Computed values

Compound & Symmetry & Theory & Result \\
\hline
Fe$_3$Pt$_2$ & P4/mmm, tetragonal & DFT (r2SCAN) & absorptive part ε$_2$ of the interband dielectric function averaged from 800 to 2500 nm 26 \\
Ce$_4$ThN$_5$H$_4$ & I$\bar{4}$, tetragonal & hybrid DFT (HSE06) & calculated smallest valence-to-conduction band separation at the same k-point 0.45 eV; calculated SOC-corrected band gap 0.30 eV \\
C28H14Cl2N4 & P-1 & r²SCAN+rVV10 & 2p-projected electron count per C site in the occupied bands 2.6; centre of gravity of the occupied C 2p states with respect to the top of the valence band -5.54 eV; 1s-projected electron count per H site in the occupied bands 0.7; centre of gravity of the occupied H 1s states with respect to the top of the valence band -6.43 eV; 2p-projected electron count per N site in the occupied bands 3.5; centre of gravity of the occupied N 2p states with respect to the top of the valence band -4.02 eV \\
HfZrN & P3m1, trigonal & DFT (r2SCAN) & net spin magnetic moment including spin–orbit interaction 0.21 μB per formula unit \\